crystal	symmetry	system	theory	result	experiment
hexagonal indium monosulfide (InS)	P63/mmc, No. 194	-	rev-vdW-DF2	density ρ 4.56 g/cm³; formation energy ΔEcp relative to the most competing phases 16 meV atom⁻¹	InS (orthorhombic, Pnnm): density 5.2 g/cm³ (298 K)
monoclinic Ge2 O5 W1	P21/c, No. 14	wavelength: 248, thickness: 2000, diameter: 50, bias: 3, gap: HSE06, bands: semilocal	AMSET (on r2SCAN's bands)	electron mobility in the photodiode 2.3 cm²/(V s); mobility μp of holes in the photodiode material 1.6 cm²/(V s)	-
rhombohedral Al1 Sb1 Te1 Zn1	R3m, No. 160	-	HSE06 with spin-orbit coupling where it matters, at 300 K	HSE06 density-of-states hole mass mdh 0.40 m₀	-
Mg2Si	Fm-3m	-	r2SCAN	κ_lat along the a axis at 300 K from the phonon Boltzmann equation in r2SCAN 12.44 W m-1 K-1; lattice thermal cond. κ_latt ∥ b (T = 300 K, r2SCAN, Boltzmann eq.) 12.44 W m-1 K-1; lattice thermal conductivity κL in the c direction at 300 K from the phonon BTE with the r2SCAN functional 12.44 W m-1 K-1; thermal-conductivity-weighted median phonon mean free path at 300 K from r2SCAN BTE calculations 27.6 nm; average lattice thermal conductivity κL at 300 K without isotope scattering (Boltzmann transport equation, r2SCAN) 13.53 W m-1 K-1; relative weight of four-phonon processes in the scattering of heat-conducting phonons at 300 K (r2SCAN Boltzmann transport) 8.4 %	thermal conductivity 7.78 W/(m K) (300 K), thermal conductivity 7.9 W/(m K) (antifluorite, lattice part)
tetragonal Hf2 Si2 Ta1	P4/mbm, No. 127	-	r2SCAN	formation energy from the elements -0.84 eV atom⁻¹	-
orthorhombic Cu1 Pd2 Zr1	Pmmn, No. 59	-	r2SCAN	rigidity modulus 58 GPa; elastic modulus 157 GPa	-
orthorhombic Ag1 B1 Hg2 S4	Pmn21, No. 31	-	r2SCAN	EPC constant λ at a p-type doping level of 0.05 holes/atom (r2SCAN) 0.507; Allen–Dynes log-average phonon frequency (0.05 holes/atom, r2SCAN) 9.7 meV; Tc (anisotropic, r2SCAN, 0.05 holes/atom) 1.1 K; r2SCAN Tc for p-type doping of 0.05 holes per atom 1.0 K	-
DyPt2Si2	P4/nmm	-	r2SCAN	formation energy from the elements -1.17 eV atom⁻¹	-
cubic Cu23 Sn6	Fm-3m, No. 225	-	r2SCAN, with independent particles	film extinction coefficient at 365 nm 2.92; film RI at 365 nm 1.83	-
Zn2PbSiAs4	I-4	temperature: 900, bands: hse06, carriers: holes, doping: 19	perturbation theory (r2SCAN)	optical dielectric constant (AMSET input) 16.1	-
(21-34)-oriented rhombohedral O6 Sc1 Y3 surface	R-3, No. 148	-	r2SCAN	ionization potential 4.80 eV	-
cubic ordered CdTe0.25Se0.75	P-43m, No. 215	-	B3LYP, of the electrons alone, at long wavelengths	birefringence 0.000; optical index n 2.597	-
monoclinic ordered Mg0.75Zn0.25O	Cm, No. 8	-	HSE06	net magnetization 0.00 Bohr magnetons per atom	-
orthorhombic Ba2 Rh2 Sn1	Immm, No. 71	-	r2SCAN	rigidity modulus 17 GPa; elastic modulus 46 GPa	-
tetragonal As4 Cd1 In2 Sn1	I-42m, No. 121	-	r2SCAN+rVV10	spectral width of the hyperbolic region 0.00 eV; C* 7; CIELAB lightness 69; CIELAB red–green component 1; CIE 1976 colour parameter b* 7; solar absorptance αs (flat surface) 63 %	-
tetragonal In4 Mg4 Sr5	I4/m, No. 87	-	r2SCAN	density ρ 3.93 g/cm³; atomisation energy per atom 2.32 eV atom⁻¹	-